Calculated properties

DFT-r2SCAN predicts that ZrO₂:Mn (Pca2₁, 6.25% cation-site substitution, 3.12% of O sites vacant for charge balance) (stress-free, one Zr₃₀Mn₂O₆₂ SQS, homogeneous ferroelectric reversal, oxygen shifting across the cation planes via the Pbcm phase) (remark: the same calculation in r2SCAN+rVV10 missed its lab check; real films switch at far lower fields) has an intrinsic coercive field for forward switching, from the steepest slope of the energy path of 14.6 MV/cm and a backward-switching intrinsic Ec, from the steepest gradient of the energy–polarization path of 14.6 MV/cm.

r2SCAN+rVV10 predicts that the etch step (*O)(*Si)(*SiCl)SiCl + Cl2(g) → (*O)(*Si)SiCl2 + *SiCl2 (Cl2 breaking the Si-Si dimer bond; O inserted in one of its back bonds) on chlorine-passivated Si(100)-2×1 surface with one chlorine atom on each dimer atom (periodic slab with a lateral area of 1.18 nm²) (remark: the molecule's second half may instead land elsewhere or escape) has a length of the new Si-Cl bond in the product (shorter of two) of 2.05 Å and a length of the new Si-Cl bond in the product (longer of two) of 2.06 Å.

optB88-vdW//rev-vdW-DF2 gives the reaction Ru(acac)3* → Ru(acac)2* + acac* on Ru(10-15) (acac: acetylacetonate) (remark: this method puts whole depositions too far uphill) a ΔE_rxn (species adsorbed separately) of -1.44 eV.

LAK on r2SCAN geometries gives an O atom (bonded to 3 In and 1 Zn; 3.66 Å from the defect) at an O vacancy holding one H (charge -1; as H on metal; the missing O was bonded to 2 In and 1 Ga; nearest metals Ga at 1.5 Å, In at 1.7 Å, In at 2.3 Å, Ga at 3.8 Å and In at 3.9 Å) in In-Ga-Zn oxide (amorphous, 2:1:1 metal atomic ratio) (remark: such values missed their lab check; a learned potential made the glass; metals trap two of the electrons, and in HSE06 such forms are almost never as stable as charge +1; the sign means little, as η is near 1) an oxygen-17 quadrupolar coupling C_Q of -2.88 MHz.

ωB97M-V//r2SCAN+rVV10 predicts that atomic F adsorbed on fluorinated hexagonal La2O3(0001), with 15.0 F per nm² (areal density of adsorbates: 0.83 nm⁻²) (remark: not checked against measurements; one of several forms of this termination; the surface is metastable, as it has a lower form; a bond of the surface opens) has an adsorption energy, negative when adsorption is favourable of -2.84 eV and an adsorption energy relative to ½ F₂ of -2.02 eV.

scalar-relativistic r2SCAN gives a free pair of neutral antimony and iodine atoms (spin treatment: unrestricted, state: lowest found) a ⟨S²⟩ at 1.4 Å of 2.01, a ⟨S²⟩ at 1.5 Å of 2.01, a ⟨S²⟩ at 1.6 Å of 2.01, a ⟨S²⟩ at 1.8 Å of 2.01, a ⟨S²⟩ at 2 Å of 2.01 and a ⟨S²⟩ at 2.2 Å of 2.01.

r2SCAN+rVV10 predicts that the reaction Si-Si + HCl → Si-Cl + H-Si of one molecule with one Si-Si bond in hydrogenated amorphous silicon carbide (SiC:H) with 42% H (modelled as Si40C44H60) (lowest found in a search over such bonds) (remark: this method missed its lab check on reaction energies; the glass is a bond-switching model) has an energy of reaction from the separated gas molecule and glass, negative when energetically favored of -0.97 eV.

r2SCAN-D4//ωB97X-D3(BJ) gives the dissociation of OsF₄ into OsF₃ and F in the gas phase (remark: not checked against measurements; a ground state's spin is unsure) a bond dissociation energy at 0 K of 4.47 eV.

DFT-r2SCAN predicts that WSi₂ [I4/mmm, tetragonal] (C11b structure, (001)[100] shear, all other stress components relaxed) (remark: this method missed its lab check; in r2SCAN an instability sets in before the peak) has an ideal shear strength (first maximum of the true stress) of 41.0 GPa and a normalized ideal shear strength τ_max/G of 0.185.

r2SCAN+rVV10 predicts that PH₃ on the clean bixbyite In₂O₃(111) surface (adsorbed without dissociation, 0.56/nm²) (remark: electrons probably enter the slab's conduction band, so it's sensitive to the cell and method; a lower structure may have been missed; a bond of the surface opens) has a shortest P_ads–O_surf bond distance of 1.53 Å and a maximum adsorption-induced P–H bond length change of -0.023 Å.

DFT-r2SCAN gives interstitial O at the coincidence interface of Si-terminated NiSi2(111) with Ti-terminated TiN(111) (energetically preferred site, 0.88 nm² of interface per solute atom, 7:12 surface cells matched at 10.9°, mismatch strain of -2.8% and -2.8% taken up by TiN) (remark: an idealized interface, with no sites tried inside the TiN) a d_min(O-Si) at the O solute of 1.71 Å, a d_min(O-Ti) at the O solute of 1.98 Å, an atoms-in-molecules (AIM) charge of the O solute atom of -1.56 e, a Hirshfeld-projected local moment on the O impurity atom of 0.00 μ_B and a volume of the Voronoi polyhedron around the O solute of 10.7 Å^3.

DD-PBE0 on HSE06 geometries predicts that Fe incorporated on the Ti sublattice (FeTi) in rutile TiO₂ [P4₂/mnm, tetragonal] (charge +1, spin 3/2, about C2v symmetry, nucleus: O with 1 Fe at 1.85 Å and 2 Ti at 1.98 to 2.07 Å, 1.85 Å from the atom with the most spin, mean of 4 alike) (remark: this charge is never the stable one; the ground state is unsure) has an isotropic part of the ¹⁷O hyperfine tensor of -3.94 MHz, an axial component of the ¹⁷O hyperfine tensor, (A∥ − A_iso)/2 of 5.27 MHz, an electric quadrupole interaction constant eQV_zz/h of O-17 of -5.33 MHz and a N↑ − N↓ in the atom's Voronoi cell of 0.070 electrons.

r2SCAN with HSE06 band edges gives Mo in an interstitial position (Moᵢ) in monoclinic ZrO₂ (remark: a lower state may be missing; less sure for a partly filled d or f shell; an unsure finite-size correction; the host's gap may be too narrow) a charge-state transition level (5+/6+) referenced to the VBM of 0.72 eV, a charge-state transition level (5+/6+) under the CBM of 4.49 eV, a charge-state transition level (4+/5+) referenced to the VBM of 1.65 eV, a charge-state transition level (4+/5+) under the CBM of 3.56 eV, a charge-state transition level (3+/4+) referenced to the VBM of 2.01 eV and a charge-state transition level (3+/4+) under the CBM of 3.19 eV.

r2SCAN+rVV10 gives polar orthorhombic (Pca21) Hf0.5Zr0.5O2 with Ti on 12.5% of the cation sites (stress-free, one quasi-random Hf14Zr14Ti4O64 cell) a mean Born dynamical charge of Ti of 5.28 e, a mean Born dynamical charge of Hf of 5.31 e, a mean Born dynamical charge of Zr of 5.37 e and a mean Born dynamical charge of O of -2.67 e.

harmonic transition-state theory on optB88-vdW//rev-vdW-DF2 predicts that the step SiN(CH₃)₂(ad) + H(ad) → HN(CH₃)₂(ad) + Si(ad) on the Si termination of PtSi(011) in the b < a < c cell setting (remark: the same calculation in rev-vdW-DF2 missed its lab check on barriers; the saddle is only one stage's, and another may be higher; DFT didn't follow the whole path) has a log10(kf/s⁻¹) at 200 °C, per site at unit coverages of -3.3, a log10(kf/s⁻¹) at 300 °C, per site at unit coverages of -0.2, a log10(kf/s⁻¹) at 400 °C, per site at unit coverages of 2.0 and a log10 kb (s⁻¹ per site, unit coverages) at 300 °C of 3.7.

DFT-r2SCAN predicts that the vacancy–H complex (V_O–Hᵢ) in rutile SnO₂ [P4₂/mnm, tetragonal] (charge +1, atom: O with 3 Sn at 2.05 to 2.10 Å, 2.6 Å from the defect) (remark: the H fills the vacancy) has a ground-state partial charge on oxygen from Bader analysis of -1.26 e and a change in O Bader charge relative to the perfect crystal of 0.03 e.

HSE06 ΔSCF on r2SCAN+rVV10 geometries predicts that an N atom (in C2H6N; bonded to 2 C, and to 2 Hf of the surface) of the adsorbed product of the step SiMe3(NMe2) → SiMe3* + NMe2* on clean m-HfO₂(1̄11) (adsorbed at an areal density of 0.76/nm²) (remark: not checked against measurements; the product may have lower forms) has a N 1s binding energy shift vs. N bound to 2 C and Si in gas-phase DMATMS of -0.84 eV.

PBEsol + Boltzmann transport with a constant mean free path gives TiOsP [P6̄2m, hexagonal] (relaxed using the r2SCAN functional) (remark: the same calculation in r2SCAN missed its lab check; so anisotropic that a polycrystal's value can lie far from the mean) a single-band carrier concentration at 295 K from the absolute value of the mean RH of 1.79 ×10²² cm⁻³ and a Hall mobility per nanometre of carrier mean free path (T = 295 K) of 2.34 cm²/Vs.

DFT-r2SCAN predicts that the fcc Cu(111) / melt-quenched W₂C (≈ 10 Å) / fcc Cu(111) trilayer (the lowest in energy of 3 small samples, listed from the bottom up, close-packed rows parallel, the two leads twinned) (remark: a learned potential made the glass) has a net Bader charge per unit area of the lower Cu of -0.1 e/nm², a σ_Bader(W₂C) of 0.0 e/nm² and a net Bader charge per unit area of the upper Cu of 0.1 e/nm².

HSE06//r2SCAN+rVV10 predicts that the reaction HBr(g) → HBr(surface, split or whole) on MgO(100) slab with 2.8 HBr per nm² adsorbed on its originally bare surface (lateral cell area of 1.41 nm²) (remark: not checked against measurements; a rebuilt layer, which a real surface needn't reach) has an average ΔE of reaction over the coverage range from zero to the present coverage of -1.25 eV and an average ΔE of reaction over the coverage range from 0.7 per nm² to the present coverage of -1.23 eV.

rev-vdW-DF2 predicts that the step in which adsorbed CHCHCHCHCHO and adsorbed O react to give adsorbed CCHCHCHCHO and adsorbed OH on Ni(111) (remark: not checked against measurements) has a ΔE_rxn (species adsorbed separately) of 0.19 eV.

ωB97M-V/SMD//B3LYP-D4 with 12 explicit outer waters gives the aqueous half-reaction [SnCl4(H2O)2] + 2 e⁻ ⇌ [SnCl4]²⁻ + 2 H2O (remark: the method's mean absolute error on like measurements is 0.19 V; a species may have a lower form) a standard electrode potential vs SHE of -0.01 V.

TASK gives a Si vacancy defect near the (110) Si/SiO₂ interface (6.7 Å into the Si from interface 1, at a site bonded to 4 Si) (remark: one site in one model; one charge is only metastable; the same calculation in HSE06 missed its lab check) a thermodynamic charge-state transition energy (+1/0) from the top of the silicon valence band of -0.10 eV.

CCSD(T)//ωB97X-D3(BJ) gives the dissociation of GeF₂Cl into GeFCl and F in the gas phase (remark: not checked against measurements) a bond dissociation energy at 0 K of 3.05 eV.